DFT results

Q: What does SCAN+rVV10 give for SrMgPd₂Zn [I4̄m2]?
A: The calculated band-gap energy is 0.00 eV.

Task: estimate the TPSS result for Ca₂HFCl₂ [P4̄m2].
Answer: calculated band-gap energy 4.56 eV